Computed values

Bi at an Ti site in a-TiN, average over sites / r2SCAN (remark: not checked against measurements; a learned potential made the glass; some hops differ from the host atom's; only 1 site gave a value; sites were chosen for an easy hop of the host's atom) / binding energy to a neighbouring Ti vacancy (positive if they attract) 0.88 eV / activation energy of the vacancy hop relative to Ti's own (barrier difference less binding) -1.84 eV
Li at an Ti site in a-Ti42C17N41, average over sites / r2SCAN (remark: not checked against measurements; a learned potential made the glass; only 1 site gave a value; sites were chosen for an easy hop of the host's atom) / binding energy to a neighbouring Ti vacancy (positive if they attract) 0.40 eV / activation energy of the vacancy hop relative to Ti's own (barrier difference less binding) -1.26 eV